Simulation summary

With r²SCAN+rVV10, we obtain for the reaction Ge-S + HBr → Ge-Br + H-S of one molecule with one Ge-S bond in vitreous GeS2 (at one 2.14 Å bond picked for a low product, with the attacked Ge bonded to 3 S, and the leaving S to 2 Ge at an angle of 104° to the bond) (remark: a learned potential made the glass; the molecule splits at another bond first; the attacked bond doesn't fully break) a zero-point contribution to the energy of reaction (referenced to the isolated molecule and pristine glass) of 0.08 eV.
With r²SCAN+rVV10, we obtain for the reaction Ta-O + HCl → Ta-Cl + H-O of one molecule with one Ta-O bond in amorphous Ta2O5 (at one 1.92 Å bond picked for a low product, with the attacked Ta bonded to 5 O, and the leaving O to 2 Ta at an angle of 132° to the bond) (remark: a learned potential made the glass; other bonds change too; the molecule splits at another bond first; the attacked bond doesn't fully break) a zero-point contribution to the energy of reaction (referenced to the isolated molecule and pristine glass) of 0.16 eV.
Calculations on the reaction InCl3(g) → InCl2* + Cl* (dissociative adsorption) at the two atoms of one dimer (bare Si and bare Si) on Si(001)-(2×1) with all other surface sites capped by Cl (2.36 nm² cell) with r²SCAN+rVV10 yield a zero-point correction to ΔE_rxn, from the separated reactants to the product of 0.05 eV.
With r²SCAN+rVV10, we obtain for the reaction O-H* + O-Ta(NtBu)(NMe2)2* → (O)2Ta(NtBu)(NMe2)* + HNMe2 (later ligand exchange; following O-H* + Ta(NtBu)(NMe2)3 → O-Ta(NtBu)(NMe2)2* + HNMe2; the grafted Ta is bonded to one O of the surface) on amorphous SiO2 surface with 4.1 OH groups per square nanometer (1.45 nm² cell) (remark: may be largely strain; one patch of a glass that a learned potential made) a ΔZPE (reactants → separated products) of 0.00 eV.
Calculations on the etch step *Al + *NH2 + HBr(g) → *Al-Br + NH3(g) (HBr turning NH2 into NH3; once the site has reacted with 1 HBr) on OH/H-terminated AlN(10-10) (one OH per surface Al, one H per surface N) (0.93 nm² cell) with r²SCAN+rVV10 (remark: the surface is metastable, as it has a lower form) yield a ΔE_ZPE (separated reactants → separated products) of 0.05 eV.
With r²SCAN+rVV10, we obtain for the reaction O-Sn(NMe2)3* + O → O-Sn(NMe2)2(NMeCH2)* + OH (hydrogen abstraction by a radical; following O-H* + Sn(NMe2)4 → O-Sn(NMe2)3* + HNMe2; the grafted Sn is bonded to one O and one OH of the surface) on hydroxylated (110) face of rutile SnO2 with 4.7 terminal OH and 4.7 bridging OH per nm² (1.29 nm² cell) (remark: sensitive to the slab's thickness; the starting surface has a lower form) a ZPE(separated products) − ZPE(separated reactants) of -0.05 eV.
Calculations on the etch step *MoOCl + *Cl → MoOCl2(g) (the Mo is an adatom, and takes Cl from the terrace) on Mo(110) whose terrace holds 0.9 Cl atoms per nm² (1.12 nm² cell) with r²SCAN+rVV10 (remark: the open-shell product is less sure) yield a ΔZPE for the step to the separated products of -0.04 eV.
With r²SCAN+rVV10, we obtain for the reaction O-H* + O-Zn(OH)* → (O)2Zn* + H2O (condensation; following O-H* + ZnMe2 → O-ZnMe* + CH4 and then O-ZnMe* + H2O → O-Zn(OH)* + CH4; the grafted Zn is bonded to one O and one OH of the surface) on hydroxylated wurtzite ZnO(0001), with 5.6 bridging OH per nm² (1.08 nm² cell) (remark: may be largely strain; the polar slab has an unscreened field) a zero-point vibrational contribution to the energy of reaction to the separated products of -0.10 eV.
With r²SCAN+rVV10, we obtain for the etch step (*N)SiF3 + CF4(g) → *N(CF3) + SiF4(g) (CF4 breaking the last Si-N back bond; once the site has reacted with 2 HF) on amorphous Si3N4 with F and NH surface densities of 4.3 and 4.3 nm⁻², respectively (at the Si that starts bonded to F at 1.57, F at 1.58, F at 1.58 and N at 1.67 Å, whose 1.67 Å bond breaks, 1.16 nm² cell) (remark: its edge-sharing tetrahedra may be unusually reactive; one patch of a glass that a learned potential made; one site of one small amorphous model; the surface is metastable, as it has a lower form) a ΔE_ZPE (separated reactants → separated products) of -0.02 eV.
With r²SCAN+rVV10, we obtain for the etch step CCl4(g) → CCl3 (on 1 Ru) + Cl (on 1 Ru), where the CCl3 is held only through its Cl, with no bond from its C to the surface (CCl4 breaking its C-Cl bond) on clean RuO2(110) surface (1.18 nm² cell) (remark: a far lower form of the product probably exists; r2SCAN+rVV10's magnetism here may be an artefact) a change in zero-point energy from the separated reactants to the product of 0.01 eV.
With r²SCAN+rVV10, we obtain for the reaction MoO2Cl2 → MoO2Cl* + Cl* (dissociative adsorption) on bare bixbyite In2O3(111) (1.78 nm² cell) (remark: the product has a lower form) a zero-point correction to ΔE_rxn, from the separated reactants to the product of 0.02 eV.
Calculations on the reaction Al(CH3)2* → AlCH3* + CH3* (decomposition of an adsorbed fragment; the group's CH3 moves to a surface Ga atom that is bonded to its site, and its Al atom bonds to a surface As atom that is two bonds from its site) at two bonded surface atoms (Ga-CH3 and As-Al(CH3)2) on GaAs (110) surface, otherwise clean (1.35 nm² cell) with r²SCAN+rVV10 (remark: the initial surface has a lower form; the surface rearranged as it relaxed) yield a ZPE contribution to the reaction energy ΔE of 0.01 eV.